amorphous InGaZnO_x (In/Ga/Zn molar ratio 5/1/3), In atom (bonded to 4 O; 3.31 Å from the defect) at interstitial H (charge -1; as a hydroxyl; nearest metals Zn at 2.5 Å, Zn at 2.8 Å, In at 2.8 Å, In at 2.8 Å and Zn at 2.8 Å) | r²SCAN (remark: not checked against measurements; a learned potential made the glass; it may ionize in a larger cell; metals trap two of the electrons, and in HSE06 such forms are almost never as stable as charge +1; includes a lasting rearrangement of the glass; without the cell's charged background, about 0.2 eV higher per unit of positive charge; with the core hole its sign may differ) | initial-state In 1s core-level shift (CLS) from the mean In binding energy in the defect-free film: 0.50 eV | In 1s binding energy shift without final-state effects, relative to the same atom in the absence of the defect: 0.19 eV
hydroxylated anatase-phase TiO2(001) at a terminal OH density of 4.7 nm⁻², etch step *Ti + *OH + HCl(g) → *Ti-Cl + H2O(g) (HCl turning OH into H2O), 1.28 nm² surface cell | transition-state theory on ωB97M-V//r2SCAN+rVV10 (remark: not checked against measurements; the products lie above the transition state) | log10 of the rate per vacant site in s⁻¹ for barrier crossing from the gas phase, 1 Torr and 25 °C: -0.6 | log10 of the rate per vacant site in s⁻¹ for barrier crossing from the gas phase, 1 Torr and 250 °C: 0.4 | log10 of the rate per vacant site in s⁻¹ for barrier crossing from the gas phase, 1 Torr and 600 °C: 0.9 | lg(k/s⁻¹) at 25 °C, reactant already adsorbed: 3.5 | lg(k/s⁻¹) at 250 °C, reactant already adsorbed: 7.1 | lg(k/s⁻¹) at 600 °C, reactant already adsorbed: 8.9
O at the Σ5 (210)[001] symmetric tilt grain boundary in fcc Al, interstitial, 2.8 solute atoms per nm² | r²SCAN | d_min(O-Al): 1.87 angstrom | grain boundary expansion relative to the clean boundary, measured along the boundary normal: 0.17 angstrom
dissociative attachment process e + TaCl3Br2 → Br + TaCl3Br⁻ in the gas phase | CCSD(T)//ωB97X-D3(BJ) (remark: not checked against measurements; a ground state's spin is unsure) | minimum energy thermochemically required for the reaction at 0 K: 0.99 eV
the reaction SiHCl3* → SiHCl2* + Cl* on Ni/Si-terminated NiSi(111) precovered with 6.9 Cl per nm², 1.16 nm² cell | rev-vdW-DF2 (remark: this method missed its lab check on clean surfaces' barriers; the layer rearranges into a higher form than its reference, and a lower one may exist; the clean surface was searched harder than the layer; it binds differently on the clean surface) | ΔETS relative to the clean surface (gas-phase reference for both): 1.33 eV
Ni-Al compound Ni3Al (Pm-3m), Br trapped at a vacancy of Al, bromine with 12 Ni in its first coordination shell | RPBE on rescaled r2SCAN geometries (remark: not checked against measurements; run without spin, though r2SCAN would give the crystal moments; the small cell strains the interstitial, raising its energy) | binding energy of interstitial bromine to the vacancy excluding ZPE (positive for attraction): 4.78 eV | trapping energy of interstitial bromine at the vacancy (positive if trapping is favourable, including r2SCAN zero-point energy): 4.82 eV
rock salt-type GaN:Be,Hf (12.5% Be, 12.5% Hf, relative to all cations), zero external stress, random alloy modelled by one Ga36Be6Hf6N48 SQS | r2SCAN+rVV10 | V/N_cation: 19.36 Å3
the gas-phase dissociation Mo(NMe2)2 → Mo(NMe2) + NMe2 | CCSD(T)//ωB97X-D3(BJ) (remark: not checked against measurements) | bond dissociation energy at 0 K: 3.36 eV
amorphous InGaZnO_x (In/Ga/Zn molar ratio 2/1/3), Zn atom (bonded to 4 O; 3.13 Å from the defect) at an O vacancy holding one H (charge -1; as H on metal; the missing O was bonded to 2 In and 1 Ga; nearest metals Ga at 2.0 Å, In at 2.4 Å, In at 2.4 Å, Zn at 3.1 Å and Ga at 3.1 Å) | r²SCAN (remark: not checked against measurements; a learned potential made the glass; it may ionize in a larger cell; metals trap two of the electrons, and in HSE06 such forms are almost never as stable as charge +1; includes a lasting rearrangement of the glass; without the cell's charged background, about 0.2 eV higher per unit of positive charge; with the core hole its sign may differ) | initial-state Zn 1s core-level shift (CLS) from the mean Zn binding energy in the defect-free film: 0.26 eV | Zn 1s binding energy shift without final-state effects, relative to the same atom in the absence of the defect: -0.01 eV
rutile GeO2 (P42/mnm), N on O's site next to N on O's site, charge -1, spin 1/2, about C1 symmetry, nucleus: N with 3 Ge at 1.82 to 1.83 Å, part of the defect, 2.7 Å from the atom with the most spin | HSE06 | ¹⁴N A-tensor eigenvalue of smallest magnitude: 3.94 MHz | ¹⁴N HFC principal value Aii (second largest in magnitude): 4.12 MHz | principal ¹⁴N hyperfine coupling constant of largest magnitude: 18.3 MHz | core-polarization contribution to the ¹⁴N isotropic hyperfine coupling constant: -4.53 MHz
cubic InAs (F-43m), Co_In center, defect charge -1, spin moment 3 μB, concentration 1·10²⁰ cm⁻³, neglecting scattering by free electrons and holes | HSE06 (partly with r2SCAN force constants) + T-matrix and Boltzmann transport (remark: the same calculation in r2SCAN missed its lab check on dopants that give free carriers; the defect's scattering is probably a little low; leaves out scattering by the defect's spin or reorientation) | average phonon-defect relaxation rate 1/τ at 0.5 THz, force-constant change only: 0.028 ns⁻¹ | average phonon-defect relaxation rate 1/τ at 1 THz, force-constant change only: 0.59 ns⁻¹ | average phonon-defect relaxation rate 1/τ at 1.5 THz, force-constant change only: 6.9 ns⁻¹ | average phonon-defect relaxation rate 1/τ at 2 THz, force-constant change only: 24 ns⁻¹
Σ3 (111)[1-10] symmetric tilt CSL boundary in CsCl-type RhAl with Rh substituted by Zn, solute concentration at the boundary of 1 atom/0.61 nm² | RPBE (remark: not checked against measurements; the solute relaxes over 1 Å off that site) | E_seg,min (from a substitutional site in bulk RhAl, negative if bound): -1.22 eV
gaseous Cu(OH), name: hydroxocopper | G0W0@ωB97X-D3(BJ)//ωB97X-D3(BJ) (remark: not checked against measurements) | ionisation energy of occupied level 1, counted from the highest, degenerate levels grouped: 9.3 eV | ionisation energy of occupied level 2, counted from the highest, degenerate levels grouped: 9.3 eV | ionisation energy of occupied level 3, counted from the highest, degenerate levels grouped: 10.4 eV | ionisation energy of occupied level 4, counted from the highest, degenerate levels grouped: 10.8 eV | ionisation energy of occupied level 5, counted from the highest, degenerate levels grouped: 11.5 eV | ionisation energy of occupied level 6, counted from the highest, degenerate levels grouped: 11.6 eV
cubic diamond (C), C_i center, charge -2, Cs symmetry, further mode above the host's phonon bands: the highest of 2, largest on a C with 4 C as neighbours | r²SCAN (remark: the structure may be metastable in r2SCAN) | ω_harm: 1432 cm^-1
the reaction Si2Cl6* → 2 SiCl3* on Si-terminated C54-TiSi2(111) precovered with 3.7 CH3CH(CH3)O per nm², 1.36 nm² cell | optB88-vdW//rev-vdW-DF2 (remark: the same calculation in rev-vdW-DF2 missed its lab check on clean surfaces' barriers; the surface itself rearranges; the barrier may be too high, as the path starts above the reactants' lowest state; the layer rearranges into a higher form than its reference, and a lower one may exist; only an estimate, as no saddle converged) | barrier height from the adsorbed reactant to the transition state: 1.81 eV
amorphous In-Ga-O with In:Ga = 1:5, Ga atom (bonded to 4 O at 1.85 to 1.89 Å) (the highest in coupling of 3 such), defect-free quenched configuration #7 | r²SCAN (remark: such values missed their lab check; a learned potential made the glass) | ⁷¹Ga quadrupolar coupling constant C_Q: 22.1 MHz | asymmetry ηQ of the quadrupole coupling tensor: 0.64
hexagonal La2O3 (P-3m1), Ge on La's site next to interstitial O, charge 0, spin 1/2, about C1 symmetry, nucleus: O with 1 O at 2.19 Å and 5 La at 2.49 to 2.88 Å, with the most spin | HSE06 (remark: this charge is never the stable one) | ¹⁷O principal hyperfine coupling constant (smallest in magnitude): -0.45 MHz | principal component of A(¹⁷O) with the second-largest magnitude: -0.63 MHz | ¹⁷O principal hyperfine coupling constant (largest in magnitude): -263 MHz | core spin-polarisation contribution to A_iso(¹⁷O): 76.7 MHz
4H-SiC, nearest-neighbor V_Si–F_C pair, -2 charge state in 4H, slightly distorted from Cs to C1 symmetry | HSE06 at r2SCAN's lattice | fluorine–silicon bond distance in the defect center: 1.625 angstrom
fluorine-passivated Si(100)-2×1 surface with a single F on every dimer atom, Si atom (in SiH4, which has no bond to the surface; bonded to 4 H) of reacted Si2H6 (split into H4Si (with no bond to the surface) and FH2Si (with F from the slab, on Si)), at a coverage of 0.85/nm² | r2SCAN ΔSCF on r2SCAN+rVV10 geometries (remark: not checked against measurements; other products may be lower) | Si 2p3/2 binding energy shift relative to Si bonded to 3 H and Si in gas-phase Si2H6: -0.05 eV | ΔBE_initial-state(Si 2p3/2) vs. Si bonded to 3 H and Si in Si2H6(g): 0.87 eV | core-hole screening contribution to the Si 2p3/2 binding energy shift with respect to Si bound to 3 H and another Si in gaseous Si2H6: -0.92 eV
reaction ScCp2Cl* → ScCp2* + Cl* on Al/Sc-terminated Al3Sc(111) precovered with 2.5 (Cp) per nm², surface cell area 2.03 nm² | harmonic transition-state theory on rev-vdW-DF2 (remark: this method missed its lab check on clean surfaces' barriers; the surface itself rearranges; any barrier to entering the layer is left out; may be too fast, as any rise to the separated fragments isn't counted) | log₁₀ of the reaction probability per gas-surface collision at 300 °C, without blocking by the layer: -4.3
amorphous Ga-Zn-O with Ga:Zn = 1:2, O atom (neighbours Ga at 1.89 Å (which has 4 O), Ga at 1.90 Å (4 O), Zn at 2.07 Å (4 O)), melt-quench model no. 7, without defects, 1 eV smearing, energy calibration from the experimental ZnO peak position | r2SCAN with half a core hole (remark: such values missed their lab check; a learned potential made the glass) | E_onset (O K-edge, σ = 0.25 Mb): 532.42 eV | absorption-weighted mean photon energy ⟨E⟩ at the O K edge from 528 to 548 eV: 538.81 eV | photon energy of the 1st of 4 absorption maxima at the oxygen K edge: 535.5 eV | O K-edge XAS peak position (peak 2 of 4): 537.4 eV | oxygen K-edge NEXAFS peak position (3rd peak out of 4): 539.4 eV | O K-edge NEXAFS peak position (4th of 4): 546.8 eV
otherwise clean GaN(10-10) with one Al placed in the nearest top site of like kind that is not bonded to the site, reaction NH3(g) + CH3* → NH2* + CH4(g) (exchange with a surface group; the molecule's H atom bonds to the surface group's C atom, and the rest of the molecule stays on the surface) at a surface Ga atom, with an H-terminated N neighbour, 1.32 nm² supercell | rev-vdW-DF2//r2SCAN+rVV10 (remark: not checked against measurements; includes a rearrangement after desorption) | energy of desorption of the gaseous product: -0.22 eV
reaction Rh(CH2CHCHCH2)(Cp)* → Rh(CH2CHCHCH)(Cp)* + H* on Rh(100) | harmonic transition-state theory on r2SCAN+rVV10//rev-vdW-DF2 (remark: the same calculation in rev-vdW-DF2 missed its lab check on barriers; it probably has a faster way to split) | base-10 logarithm of the reactive sticking coefficient at 300 °C: 0.0
amorphous Ga-Zn-O with Ga:Zn = 1:1, Ga atom (bonded to 5 O; 3.49 Å from the defect) at an O vacancy holding two H (charge +2; as one H on metal and a hydroxyl; the missing O was bonded to 2 Ga and 1 Zn; nearest metals Ga at 1.5 Å, Zn at 2.4 Å, Ga at 2.5 Å, Zn at 3.1 Å and Zn at 3.3 Å) | r²SCAN (remark: not checked against measurements; a learned potential made the glass; without the cell's charged background, about 0.2 eV higher per unit of positive charge; with the core hole its sign may differ) | initial-state Ga 1s core-level shift (CLS) from the mean Ga binding energy in the defect-free film: 0.18 eV | Ga 1s binding energy shift without final-state effects, relative to the same atom in the absence of the defect: 0.11 eV
Br in place of one N atom in the top plane of the N-terminated ε-TaN(10-11) surface, Br relaxes off the site | rev-vdW-DF2 (remark: this method missed its lab check on pure metals) | substitutional formation energy of Br on the N site, referenced to HBr(g) − ½ H2 for Br and NH3(g) − 3/2 H2 for N: -0.22 eV | segregation energy relative to the equivalent site 4.8 Å below the surface (negative if this site is favored): -7.78 eV
gas-phase TS for protolytic formation of Pt(HCOO)F5 from PtF6 and HCOOH with release of HF, triplet pathway | ωB97X-D3(BJ) | length of the forming H–F bond: 0.94 angstrom | Mayer bond order of the incipient H···F bond: 0.92
gas-phase formation of ScHBr2 and SiHBrCl2 from ScBr3 and SiH2Cl2 via ligand exchange | ωB97X-D3(BJ) | ΔS of reaction at 1 bar and 298 K: 19.8 J/(mol K) | ZPE contribution to the enthalpy of reaction: -7.3 kJ/mol
wurtzite AlN (P63mc), B on Al's site next to Si on Al's site, charge -1, C1 symmetry, local vibrational mode: the 2nd highest of 4, mainly a stretch of N-B, in a phonon gap | RPBE at r2SCAN's lattice (remark: its lab check passed, but had no case like this) | ω_harm: 605 cm^-1
paraguanajuatite (Bi2Se3), Br_Se center, 6c Wyckoff site, 3 Bi neighbors at an average of 2.85 Å, chemical potentials referenced to the elemental phases (Δμi = 0) | HSE06 (remark: not checked against measurements) | E_form (EF at midgap): -0.59 eV | ground-state defect charge for EF − EV = Eg/2: 1 e | defect formation energy at the valence band maximum (q = +1): -1.01 eV
surface-hydroxylated m-ZrO2(-111) (4.5 OH_br/nm²), surface Zr atom (bonded to 6 O; 1.4 Å below the adsorbate-free surface's top heavy atom) beside intact adsorbed EtCOOH, at a coverage of 0.75/nm² | r2SCAN ΔSCF on r2SCAN+rVV10 geometries (remark: its lab check passed, but had no case like this; its calibration, in a metal, may not carry over; at best metastable, as a reacted form is lower; a bond of the surface opens; less sure for a transition metal in a compound) | Zr 3d5/2 binding energy (referenced to the vacuum level of the adsorbate-free surface, calibrated to one measured line): 186.40 eV
bare (100) surface of ZrN, ordered monolayer of the thiol C8H18S (R-SH → RS* + ½ H2, R = octyl), coverage 4.77 molecules nm⁻², 1 per surface cell | BEEF-vdW on rev-vdW-DF2 geometries (remark: not checked against measurements) | monolayer formation energy per molecule from the uncoated substrate and the vapor (negative values favorable): -2.13 eV | substrate work function before coating: 2.71 eV
rhombohedral LiNbO3 (R3c), Ba_Li center | r²SCAN | Bader charge on Ba for defect charge state q = +1: 1.51 e